Compound & Case & Functional & Remark & Result \\
\hline
hydroxylated α-cristobalite SiO$_2$(101) (single silanols, 4.9 OH/nm²) & reaction La-O-H* + Sn(NMe2)4 → La-O-Sn(NMe2)3* + HNMe2 (next cycle's ligand exchange; following O-H* + LaCp3 → O-La(C5H5)2* + CpH and then O-La(C5H5)2* + H2O → O-La(C5H5)(OH)* + CpH and then O-La(C5H5)(OH)* + H2O → O-La(OH)2* + CpH; the grafted La is bonded to two O and two OH of the surface), calculated in a cell of 1.63 square nanometers & r²SCAN+rVV10 & this method missed its lab check on barriers; the reference surface relaxed to a lower form; the starting fragment isn't quite the equation's & activation barrier (from the adsorbed state) 0.28 eV; transition-state energy (relative to the separated reactants) -1.72 eV; reverse barrier (from the adsorbed products) 0.52 eV; overall barrier (largest rise from any state to a later one, desorption included) 0.93 eV \\
clean Ta(110) & reaction AlMe2* → AlMe* + Me* (further dissociation; following AlMe3 → AlMe2* + Me*; the grafted Al is bonded to four Ta of the surface), cell cross-section 1.23 nm² parallel to the surface & rev-vdW-DF2//r²SCAN+rVV10 & not checked against measurements & activation barrier (from the start of the path) 0.01 eV; reverse barrier 0.26 eV \\
otherwise hydrogen-terminated Ge(110) surface & reaction Ga(C2H5)3(g) → Ga(C2H5)2* + C2H5* (dissociative adsorption) at two bonded surface atoms (bare Ge and bare Ge), cell cross-section 1.36 nm² parallel to the surface & HSE06-D3(BJ)//r²SCAN+rVV10 & r2SCAN+rVV10 missed its lab check on barriers; a lower path may exist & activation barrier (from the adsorbed state) 0.17 eV; transition-state energy (relative to the separated reactants) -0.77 eV; reverse barrier 1.59 eV; overall barrier (largest rise from any state to a later one) 0.17 eV \\
clean InP(110) & etch step *InF + HF(g) → *InF-F + H (on 1 P), where F is shared with In (HF splitting its H-F bond; once the site has reacted with 1 HF), simulation cell with a 1.47 nm² cross-section parallel to the surface & rev-vdW-DF2//r²SCAN+rVV10 & not checked against measurements; a barrierless path may exist; a higher saddle may lie on the way; a lower path may exist & activation barrier (from the adsorbed state) 0.65 eV; transition-state energy (relative to the separated reactants) -0.41 eV; reverse barrier (from an intermediate) 0.34 eV \\
hydroxylated α-Al2O3(0001), with 15.3 bridging OH per nm² & reaction O-H* + ZrBr4 → O-ZrBr3* + HBr (first ligand exchange), 1.37 nm² cell & r²SCAN+rVV10 & this method missed its lab check on barriers; a higher saddle may lie on the way; no saddle was found & activation barrier (from the adsorbed state) 1.44 eV \\
otherwise clean AlSb(110) & reaction CH3* + H* → CH4(g) (recombinative desorption) at two bonded surface atoms (Al-CH3 and Sb-H), 1.61 nm² cell & ωB97M-V//r²SCAN+rVV10 & r2SCAN+rVV10 missed its lab check on barriers & activation barrier 1.53 eV; reverse barrier (from the adsorbed products) 1.75 eV \\
Al$_3$O$_3$N (amorphous) & reaction Al-N + NH3 → Al-NH2 + H-N of one molecule with one Al-N bond, single site chosen for low TS energy, bond length: 2.04 Å, attacked Al coordination: 1 O + 3 N, leaving N coordination: 4 Al, angles to the bond at that N: 107°, 110°, 112° & r²SCAN on r²SCAN+rVV10 geometries & barely checked against measurements; a learned potential made the glass; other bonds change too; probably about 0.2 eV too low, to judge by coupled cluster on molecules; the search is unsure in glasses with a metal; includes the molecule's move from another atom, where it may react more easily; next to no barrier is left with zero-point energy & activation barrier (from the molecule's lowest state beside the bond) 0.03 eV \\
H-covered diamond(111) & reaction Cl(g) + H* → HCl(g) (abstraction by a radical) at a surface C atom, 0.88 nm² cell & HSE06-D3(BJ)//r²SCAN+rVV10 & r2SCAN+rVV10 missed its lab check on barriers; its electronic state is in doubt; no saddle was found & activation barrier (from the adsorbed state) 0.68 eV \\
amorphous hydrogenated silicon with 10 at.% hydrogen content (simulated as H$_{12}$Si$_{108}$) & reaction Si-Si + H2S → Si-SH + H-Si of one molecule with one Si-Si bond, at one representative 2.36 Å bond, attacked Si coordinated to 4 Si, leaving Si coordinated to 4 Si at 88°, 102° and 111° to that bond & r²SCAN on r²SCAN+rVV10 geometries & barely checked against measurements; a learned potential made the glass; other bonds change too; probably about 0.2 eV too low, to judge by coupled cluster on molecules; includes the molecule's move from another atom, where it may react more easily & activation barrier (from the molecule's lowest state beside the bond) 0.45 eV \\
slab of Si(110) whose top-layer atoms are each capped with one H & etch step (*Si)(*SiH)2Si• + SF4(g) → (*Si)(*SiH)2SiF + SF3(g) (the dangling bond taking F from SF4), computational cell spanning 1.25 nm² in the surface plane & HSE06-D3(BJ)//r²SCAN+rVV10 & this method missed its lab check on barriers; semilocal DFT tends to lower or remove radicals' barriers & activation barrier (from the adsorbed state) 0.48 eV; transition-state energy (relative to the separated reactants) 0.16 eV; overall barrier (largest rise from any state to a later one, desorption included) 0.48 eV \\
GaAs (110) surface, otherwise clean & reaction CH3* + H* → CH4(g) (recombinative desorption) at two bonded surface atoms (Ga-CH3 and P-H), cell cross-section 1.35 nm² parallel to the surface & ωB97M-V//r²SCAN+rVV10 & r2SCAN+rVV10 missed its lab check on barriers; a higher saddle may lie on the way & activation barrier 2.11 eV; reverse barrier (from the adsorbed products) 2.10 eV \\
hydroxylated (0001) slab of hexagonal La$_2$O$_3$ bearing 10.0 OH per square nanometer of surface & reaction O-H* + O-Ti(NMe2)3* → (O)2Ti(NMe2)2* + HNMe2 (later ligand exchange; following O-H* + Ti(NMe2)4 → O-Ti(NMe2)3* + HNMe2; the grafted Ti is bonded to one O and one OH of the surface), cell cross-section 1.20 nm² parallel to the surface & RPBE//r²SCAN+rVV10 & r2SCAN+rVV10 missed its lab check on barriers & activation barrier 0.18 eV; reverse barrier (from the adsorbed products) 0.23 eV \\
4H-SiC(0001), with one H on each top Si atom & etch step (*C)3Si• + BCl3(g) → (*C)3SiCl + BCl2(g) (the dangling bond taking Cl from BCl3), 0.98 nm² cell & HSE06-D3(BJ)//r²SCAN+rVV10 with a CCSD(T) cluster correction & this method missed its lab check on barriers; on the hexagonally stacked one of this polytype's two terraces; semilocal DFT tends to lower or remove radicals' barriers & activation barrier (from the adsorbed state) 0.76 eV; transition-state energy (relative to the separated reactants) 0.39 eV; reverse barrier (from the adsorbed products) 0.60 eV; overall barrier (largest rise from any state to a later one, desorption included) 0.76 eV \\
GaP (001) 2x2 with H surface termination & reaction Si2H6(g) + H* → SiH3* + SiH4(g) (exchange with a surface group; the molecule's Si atom bonds to the surface group's H atom, and the rest of the molecule stays on the surface) at a surface P atom, one H on every surface dimer, 1.18 nm² simulation cell & r²SCAN+rVV10 & not checked against measurements & activation barrier (from the adsorbed state) 1.78 eV; transition-state energy (relative to the separated reactants) 1.31 eV; reverse barrier (from the adsorbed products) 1.25 eV; overall barrier (largest rise from any state to a later one, desorption included) 1.78 eV \\
(100)-(2×1) Si$_{0.5}$Ge$_{0.5}$ with one F on each dimer atom & etch step (*Ge)GeF3 + *Ge-F → *Ge + *Ge + GeF4(g) (GeF4 leaving, with a neighbour's F; once the site has reacted with 2 F2), simulation cell with a 1.22 nm² cross-section parallel to the surface & rev-vdW-DF2//r²SCAN+rVV10 & r2SCAN+rVV10 missed its lab check on barriers; a higher saddle may lie on the way; one random arrangement of the alloy; the saddle covers only a later part of the step & activation barrier 1.30 eV; overall barrier (largest rise from any state to a later one, desorption included) 1.30 eV \\
clean GaN(10$\bar{1}$0) & reaction H2 → H* + H* (dissociative adsorption), cell cross-section 0.99 nm² parallel to the surface & rev-vdW-DF2//r²SCAN+rVV10 & r2SCAN+rVV10 missed its lab check on barriers & activation barrier (from the adsorbed state) 0.10 eV; transition-state energy (relative to the separated reactants) -0.02 eV; reverse barrier 1.28 eV; overall barrier (largest rise from any state to a later one) 0.10 eV \\
otherwise H-covered diamond(110) & reaction NH2* → NH* + H* (decomposition of an adsorbed fragment; the group's H moves to a surface C atom that is bonded to its site) at two bonded surface atoms (C-NH2 and bare C), calculated in a cell of 1.07 square nanometers & RPBE//r²SCAN+rVV10 & r2SCAN+rVV10 missed its lab check on barriers & activation barrier 1.61 eV; reverse barrier 1.57 eV \\
clean Ru(0001) & reaction Pt(MeCp)Me3 → Pt(MeCp)Me2* + Me* (dissociative adsorption), cell cross-section 1.01 nm² parallel to the surface & RPBE//r²SCAN+rVV10 & r2SCAN+rVV10 missed its lab check on barriers; a barrierless path may exist; a higher saddle may lie on the way; a lower path may exist; the path was followed in a higher electronic state & activation barrier (from the adsorbed state) 0.43 eV \\
clean W(110) & reaction Me* → CH2* + H* (ligand's decomposition on a metal; following CH4 → Me* + H), cell cross-section 1.13 nm² parallel to the surface & rev-vdW-DF2//r²SCAN+rVV10 & - & activation barrier 0.57 eV; reverse barrier 0.87 eV \\
HfSiO$_4$ (amorphous) & reaction Hf-O + CH3OH → Hf-OCH3 + H-O of one molecule with one Hf-O bond, one representative bond, d(Hf–O) = 2.02 Å, forming ∠Hf–O–Hf = 113° and 147°, attacked Hf bound to 6 O, leaving O to 3 Hf & PBE0-D3(BJ) on r²SCAN+rVV10 geometries & barely checked against measurements; a learned potential made the glass; other bonds change too; probably about 0.2 eV too low, to judge by coupled cluster on molecules; the search is unsure in glasses with a metal; includes the molecule's move from another atom, where it may react more easily; the attacked bond doesn't fully break & activation barrier (from the molecule's lowest state beside the bond) 0.78 eV \\
AlN(0001) with H background coverage around the reaction site & reaction OH* + H* → O* + H2(g) (elimination from an adsorbed fragment; the group's H leaves with the other site's H, and its O atom bonds to that site) at two neighbouring top atoms (Al-OH and Al-H), θ_H = 0.75 ML, cell area 1.00 nm² & ωB97M-V//r²SCAN+rVV10 & not checked against measurements; the surface rearranged as it relaxed & activation barrier (from the start of the path) 0.93 eV; reverse barrier (from the adsorbed products) 0.51 eV \\
GaAs (110) surface, otherwise clean & reaction H* + H* → H2(g) (recombinative desorption) at two bonded surface atoms (Ga-H and Sb-H), cell cross-section 1.35 nm² parallel to the surface & rev-vdW-DF2//r²SCAN+rVV10 & r2SCAN+rVV10 missed its lab check on barriers & activation barrier 0.97 eV; reverse barrier (from the adsorbed products) 1.28 eV \\
hydroxylated bixbyite In$_2$O$_3$(111), OH_br density = 3.4 nm⁻² (br = bridging) & reaction O-H* + Ta(NMe2)5 → O-Ta(NMe2)4* + HNMe2 (first ligand exchange), cell cross-section 1.78 nm² parallel to the surface & rev-vdW-DF2//r²SCAN+rVV10 & r2SCAN+rVV10 missed its lab check on barriers; a barrierless path may exist & activation barrier (from the adsorbed state) 0.21 eV; transition-state energy (relative to the separated reactants) -0.93 eV \\
adsorbate-free anatase TiO$_2$(001) & etch step SF4(g) → F (on 1 Ti) + SF3 (on 1 O), with the surface's Ti-O parted (SF4 breaking its S-F bond), simulation cell with a 1.28 nm² cross-section parallel to the surface & r²SCAN+rVV10 & not checked against measurements; no saddle was found; the surface is metastable, as it has a lower form & activation barrier (from the start of the path) 0.00 eV \\
pristine β-Mo$_2$N(001) & etch step *NH2 + *NH → *N + NH3(g) (NH3 forming from NH2 and a neighbouring NH; once the site has reacted with 3 HCl), simulation cell with a 1.44 nm² cross-section parallel to the surface & rev-vdW-DF2//r²SCAN+rVV10 & not checked against measurements; its electronic state is in doubt; r2SCAN+rVV10's magnetism here may be an artefact; the initial surface may have a lower form; the surface is metastable, as it has a lower form & activation barrier 1.76 eV; reverse barrier (from the adsorbed products) 1.62 eV \\
hydroxylated monoclinic HfO$_2$($\bar{1}$11) with 2.3 terminal and 2.3 bridging OH/nm² & reaction O-H* + SiMe3(NHSiMe3) → O-SiMe3* + SiMe3(NH2) (first ligand exchange), cell cross-section 1.31 nm² parallel to the surface & rev-vdW-DF2//r²SCAN+rVV10 & r2SCAN+rVV10 missed its lab check on barriers; a higher saddle may lie on the way; a more strongly bound state lies off this path; other bonds change too; the barrier may be largely the molecule's release from another site & activation barrier (from the adsorbed state) 0.67 eV \\
adsorbate-free β-Si$_3$N$_4$(0001) & etch step NF3(g) → 3 F (each on 1 Si) + N (on 1 N), with the surface's Si-N parted, and Si-N and Si-N formed (NF3 breaking its N-F bond), computational cell spanning 1.50 nm² in the surface plane & r²SCAN+rVV10 & not checked against measurements; no saddle was found; the barrier from the intact adsorbed state is unknown; the surface is metastable, as it has a lower form & activation barrier (from the start of the path) 0.00 eV \\
a-AlF$_3$ & ligand transfer F* + AlH(CH3)2 → H* + AlF(CH3)2, which hands H to a top Al atom (originally bonded to 5 F), simulation cell with a 1.39 nm² cross-section parallel to the surface & RPBE//r²SCAN+rVV10 & r2SCAN+rVV10 missed its lab check on barriers; a higher saddle may lie on the way; one site of one small amorphous model; the barrier may be largely the molecule's release from another site & activation barrier (from the adsorbed state) 0.74 eV; transition-state energy (relative to the separated reactants) -0.29 eV; reverse barrier (from the adsorbed products) 0.51 eV \\
GeO$_2$ (amorphous) & reaction Ge-O + NH3 → Ge-NH2 + H-O of one molecule with one Ge-O bond, at one typical 1.76 Å bond, attacked Ge bonded to O at 1.76, 1.76, 1.76 and 1.77 Å, leaving O bonded to 2 Ge at 126° to the bond & r²SCAN+rVV10 & barely checked against measurements; a learned potential made the glass; other bonds change too; probably about 0.2 eV too low, to judge by coupled cluster on molecules; the highest of 2 saddles; includes the molecule's move from another atom, where it may react more easily; a higher saddle may lie on the way & activation barrier (from the molecule's lowest state beside the bond) 1.93 eV \\
Ge(001)-(2×1):H & reaction Ga(CH3)3(g) + H* → Ga(CH3)2* + CH4(g) (exchange with a surface group; the two bonds swap partners) at a surface Sn atom next to Ge, cell cross-section 2.56 nm² parallel to the surface & r²SCAN+rVV10 & not checked against measurements & activation barrier (from the adsorbed state) 0.77 eV; transition-state energy (relative to the separated reactants) 0.21 eV; reverse barrier (from the adsorbed products) 1.64 eV; overall barrier (largest rise from any state to a later one, desorption included) 0.77 eV \\
clean InN(0001) 2x2, In adatom model & reaction SiH2Cl2(g) → SiH2Cl* + Cl* (dissociative adsorption; SiH2Cl goes to the In adatom and Cl to the In rest atom) at an adatom and the nearest rest atom (bare In and bare In), cell cross-section 1.30 nm² parallel to the surface & r²SCAN+rVV10 & this method missed its lab check on barriers; a lower path may exist; the path was followed in a higher electronic state & activation barrier (from the adsorbed state) 0.56 eV; transition-state energy (relative to the separated reactants) -0.04 eV; overall barrier (largest rise from any state to a later one) 0.56 eV \\
clean GaN(10$\bar{1}$0) apart from one In atom occupying the nearest like top-layer site not bonded to the site & reaction CH3* + H* → CH4(g) (recombinative desorption) at two bonded surface atoms (Ga-CH3 and N-H), cell cross-section 1.32 nm² parallel to the surface & r²SCAN+rVV10 & this method missed its lab check on barriers & activation barrier 2.40 eV; reverse barrier (from the adsorbed products) 1.01 eV \\